Computed values

- InPSe3S (space group P1): r2SCAN+rVV10 DOS effective mass m_d* of the conduction band 0.92 m₀, 300 K effective density of conduction-band states N_C 2.2e+19 per cm³, CB1–CB2 separation 0.68 eV, effective mass (holes) 0.80 m₀, density of states effective mass of holes 0.81 m₀, effective density of states in the valence band at 300 K 1.8e+19 per cm³
- Sr2YAgSe4 (space group P2/m): r2SCAN+rVV10 DOS effective mass m_d* of the conduction band 0.83 m₀, 300 K effective density of conduction-band states N_C 1.9e+19 per cm³, CB1–CB2 separation 1.20 eV, effective mass (holes) 0.60 m₀, density of states effective mass of holes 0.89 m₀, effective density of states in the valence band at 300 K 2.1e+19 per cm³
- BaTiO3 (space group C2/m): DFT-r2SCAN DOS effective mass m_d* of the conduction band 4.6 m₀, 300 K effective density of conduction-band states N_C 2.4e+20 per cm³, CB1–CB2 separation 0.09 eV, effective mass (holes) 3.4 m₀, density of states effective mass of holes 6.1 m₀, effective density of states in the valence band at 300 K 3.8e+20 per cm³
- SrCuIrO6 (space group C2): DFT-r2SCAN DOS effective mass m_d* of the conduction band 7.9 m₀, 300 K effective density of conduction-band states N_C 5.6e+20 per cm³, energy offset of the next same-spin conduction band 0.04 eV, effective mass (holes) 9.3 m₀, density of states effective mass of holes 10 m₀, effective density of states in the valence band at 300 K 8e+20 per cm³
- C30H18N4 (space group P-1): r2SCAN+rVV10 DOS effective mass m_d* of the conduction band 4.8 m₀, 300 K effective density of conduction-band states N_C 2.6e+20 per cm³, CB1–CB2 separation 1.87 eV, effective mass (holes) 41 m₀, density of states effective mass of holes 17 m₀, effective density of states in the valence band at 300 K 1.8e+21 per cm³
- AgAl11O17 (space group Ama2): DFT-r2SCAN DOS effective mass m_d* of the conduction band 0.71 m₀, 300 K effective density of conduction-band states N_C 1.5e+19 per cm³, CB1–CB2 separation 0.00 eV, effective mass (holes) 41 m₀, density of states effective mass of holes 20 m₀, effective density of states in the valence band at 300 K 2.2e+21 per cm³
- AlMoO3 (space group P2_1/m): r2SCAN+U DOS effective mass m_d* of the conduction band 0.81 m₀, 300 K effective density of conduction-band states N_C 1.8e+19 per cm³, energy offset of the next same-spin conduction band 0.06 eV, effective mass (holes) 4.7 m₀, density of states effective mass of holes 6.6 m₀, effective density of states in the valence band at 300 K 4.2e+20 per cm³
- Sr2CuRuO6 (space group C2/m): DFT-r2SCAN DOS effective mass m_d* of the conduction band 9.0 m₀, 300 K effective density of conduction-band states N_C 6.8e+20 per cm³, energy offset of the next same-spin conduction band 0.10 eV, effective mass (holes) 2.7 m₀, density of states effective mass of holes 7.3 m₀, effective density of states in the valence band at 300 K 4.9e+20 per cm³
- YBi2MnO6 (space group P1): r2SCAN+U DOS effective mass m_d* of the conduction band 2.5 m₀, 300 K effective density of conduction-band states N_C 9.8e+19 per cm³, energy offset of the next same-spin conduction band 1.15 eV, energy separation to the opposite-spin conduction band minimum 0.88 eV, effective mass (holes) 2.0 m₀, density of states effective mass of holes 2.0 m₀
- Bi2NiInO6 (space group Pc): r2SCAN+U DOS effective mass m_d* of the conduction band 3.7 m₀, 300 K effective density of conduction-band states N_C 1.8e+20 per cm³, energy offset of the next same-spin conduction band 2.58 eV, effective mass (holes) 5.1 m₀, density of states effective mass of holes 7.7 m₀, effective density of states in the valence band at 300 K 5.4e+20 per cm³
- Tl2NiCo3F12 (space group C2/m): r2SCAN+U DOS effective mass m_d* of the conduction band 7.7 m₀, 300 K effective density of conduction-band states N_C 5.4e+20 per cm³, energy offset of the next same-spin conduction band 0.04 eV, energy separation to the opposite-spin conduction band minimum 3.15 eV, effective mass (holes) 34 m₀, density of states effective mass of holes 13 m₀
- SrP3N6H (space group P21/c): DFT-r2SCAN DOS effective mass m_d* of the conduction band 1.5 m₀, 300 K effective density of conduction-band states N_C 4.5e+19 per cm³, CB1–CB2 separation 0.00 eV, effective mass (holes) 5.1 m₀, density of states effective mass of holes 9.3 m₀, effective density of states in the valence band at 300 K 7.1e+20 per cm³